Calculated properties

We ran r²SCAN on Au₃InSr₂ [Fmmm, no. 69] and found that its interband contribution to ε_2 at 0.5 eV is 53, its interband contribution to ε_2 at 0.75 eV is 28, its interband contribution to ε_2 at 1 eV is 16, its interband contribution to ε_2 at 1.25 eV is 12, its interband contribution to ε_2 at 1.5 eV is 15 and its interband contribution to ε_2 at 2 eV is 11. We ran r²SCAN on Al₃C₃Mn₄Nb₂ [C2/c, no. 15] and found that its mean atoms-in-molecules (AIM) basin volume for Nb is 14.2 Å^3, its mean atoms-in-molecules (AIM) basin volume for Mn is 12.1 Å^3, its mean atoms-in-molecules (AIM) basin volume for Al is 12.5 Å^3 and its mean atoms-in-molecules (AIM) basin volume for C is 9.9 Å^3. When Eu5(BO3)3F [Pnma] is calculated with r²SCAN, the volume is 13.7 Å³/atom. We ran r2SCAN+U on Fe₂NaO₁₂P₃Zn [P2₁2₁2₁, no. 19] and found that its occupation n_3d per Zn atom is 9.9, its occupied Zn 3d band center relative to the valence band maximum is -3.80 eV, its occupation n_3d per Fe atom is 5.6, its occupied Fe 3d band center relative to the valence band maximum is -5.57 eV, its occupation n_3p per P atom is 1.0 and its occupied P 3p band center relative to the valence band maximum is -5.03 eV. We ran r2SCAN shifted to the HSE06 gap on huntite-type neodymium gallium borate and found that its refractive index extrapolated to infinite wavelength is 1.78, its electronic contribution to the dielectric constant is 3.17, its n at 589 nm is 1.80, its Δn (long-wavelength limit) is 0.062, its Δn at 589 nm is 0.064 and its V_d is 66. We ran r²SCAN on Cu5Ge [Cmmm] and found that its rigidity modulus is 45.0 GPa, its elastic modulus (E) is 123 GPa, its Poisson's ratio is 0.36, its density ρ is 8.98 g/cc, its K is 151 GPa and its universal elastic anisotropy index is 2.8. When NpRb₃Te₆Y₂ [C2/m, no. 12] is calculated with HSE, the computed electronic band gap is 1.67 eV. When YZr₂ [Cmcm, no. 63] is calculated with r²SCAN, the Fermi-level density of states is 1.09 per eV per atom.